r²SCAN+rVV10 predicts that the 6-cation-layer unsupported (001) slab of anatase TiO2 (space group I41/amd) (2×2 cell, with 8 H2O taken up on each face per 57 Å² cell) (remark: not checked against measurements) has an interlayer relaxation between cation layers 1 and 2 relative to the bulk (numbered from the surface, averaged over both faces) of -0.6 %, an interlayer relaxation between cation layers 2 and 3 relative to the bulk (numbered from the surface, averaged over both faces) of -0.2 % and an interlayer relaxation between cation layers 3 and 4 relative to the bulk (numbered from the surface, averaged over both faces) of 0.2 %. rev-vdW-DF2 predicts that TiI4(g) + 2 SiH4(g) → TiSi2(s) + 2 H2(g) + 4 HI(g) (remark: this method missed its lab check, putting depositions too far uphill) has a reaction energy without zero-point or thermal corrections of 2.41 eV, a reaction free energy ΔG(T = 200 °C, pi = 1 bar for each gas) of 0.56 eV, a reaction free energy ΔG(T = 300 °C, pi = 1 bar for each gas) of 0.22 eV and a reaction free energy ΔG(T = 400 °C, pi = 1 bar for each gas) of -0.12 eV. r²SCAN+rVV10//rev-vdW-DF2 gives Ru(CH3NC(CH3)NCH2)(Me-amd)(CO)2 adsorbed on Ru/Si-terminated CsCl-type RuSi(110) (Me-amd: N,N'-dimethylacetamidinate) (remark: the same calculation in rev-vdW-DF2 missed its lab check; some starts fell apart, so it may be short-lived) a formation energy E_f with respect to solid ruthenium and gaseous CH4, NH3, H2O and H2 of 12.19 eV. rev-vdW-DF2 gives the reaction SiI3OC(CH3)(CHC(CH3)(O))* → SiI2OC(CH3)(CHC(CH3)(O))* + I* on Ni/Si-terminated NiSi(111) (remark: the barrier may be too low, as DFT didn't follow the whole path) a Si-I bond length in the transition state (breaking bond) of 2.67 Å, an imaginary frequency of the transition state (magnitude, rigid slab) of 20 cm⁻¹, a net Bader charge of the adsorbate at the transition state of -1.46 e and a change in forward activation energy on including zero-point energy of -0.02 eV. optB88-vdW//rev-vdW-DF2 gives the reaction Ti(CH3CH(CH2)CH3)Br3* + H* → TiBr3* + CH3CH(CH3)CH3* on Al-terminated γ-TiAl(110) (remark: the same calculation in rev-vdW-DF2 missed its lab check; a much lower path may exist) an activation barrier from reactants adsorbed at infinite separation of 1.28 eV. scalar-relativistic r²SCAN predicts that the isolated neutral Zr–Ru diatomic system (lowest electronic state found) has an energy gap between the two lowest electronic configurations found at 0.3 Å of 0.36 eV, an energy gap between the two lowest electronic configurations found at 0.35 Å of 0.50 eV, an energy gap between the two lowest electronic configurations found at 0.4 Å of 0.02 eV, an energy gap between the two lowest electronic configurations found at 0.45 Å of 0.27 eV, an energy gap between the two lowest electronic configurations found at 0.5 Å of 0.10 eV and an energy gap between the two lowest electronic configurations found at 0.6 Å of 0.33 eV. HSE06 on r²SCAN geometries predicts that an O atom (bonded to 1 In and 2 Zn; 3.78 Å from the defect) at an O vacancy holding one H (charge -1; as H on metal; the missing O was bonded to 1 In and 2 Ga; nearest metals Ga at 1.6 Å, In at 1.6 Å, Ga at 2.2 Å, In at 3.1 Å and Ga at 3.6 Å) in melt-quenched amorphous InGaZnO4 (quench rate 3 K/ps) (remark: such values missed their lab check; a learned potential made the glass; metals trap two of the electrons, and in HSE06 such forms are almost never as stable as charge +1) has an oxygen-17 quadrupolar coupling C_Q of 1.74 MHz. HSE06+D3(BJ)//r²SCAN+rVV10 gives a supported Ag_4 cluster on bare AlN(10-10) (unreacted with the surface) (remark: the same calculation in r2SCAN+rVV10 missed its lab check) an energy of the heaped or upright form less the flat-lying form of 0.60 eV. r²SCAN on r²SCAN+rVV10 geometries gives substitutional nitrogen at the O site in the 180° polarization domain wall lying on (100) in Pca2_1 Hf0.5Zr0.5O2 (with the tetragonal pattern kept and the polar layers in register, cations ordered in planes that alternate along c, charge -1, defect at (0.25, 0.25, 0.25) of the non-polar parent's cell, 4-fold O site, one defect per 51 Å² of wall) (remark: not checked against measurements; uncorrected for its images' field, which can attract the wall) a magnitude of the defect energy difference between the two domains of 0.015 eV. LAK on r²SCAN geometries predicts that an O atom (neighbours Zn at 1.98 Å (which has 4 O), In at 2.14 Å (5 O), In at 2.15 Å (5 O), In at 2.22 Å (5 O); 2.43 Å from the defect) at an O vacancy holding one H (charge +1; as H on metal; the missing O was bonded to 4 In; nearest metals In at 2.1 Å, In at 2.1 Å, In at 2.4 Å, In at 2.5 Å and In at 3.6 Å) in amorphous In-Zn oxide (In:Zn = 1:1) (remark: such values missed their lab check; a learned potential made the glass) has an oxygen-17 quadrupolar coupling C_Q of 1.74 MHz and an asymmetry parameter of the nuclear quadrupole interaction of 0.74. HISS predicts that a Ge dangling bond (backed by two Ge and one O) with added OH near the interface of Al2O3 on Ge(001) (0.8 Å into the Ge from interface 1, the upper (001) face of Ge against Al2O3) (remark: one site in one model; shallow levels aren't counted; a lower structure may be missing; the passivant also bonds to other atoms) has a q for all EF within the Ge band gap of 0.00 e. B3LYP-D4/C-PCM gives the aqueous-phase hydrolysis of the Si-N linkage by water in the Si(OH)3-NHCH3 cluster representing SiCN (3 further explicit waters, in pure water, associative path) (remark: this method missed its lab check; ωB97M-V's Si-N barriers are far below those from measured etch rates) a Gibbs free energy increase at 25 °C between the two points that define the ωB97M-V barrier of 52.9 kJ mol⁻¹.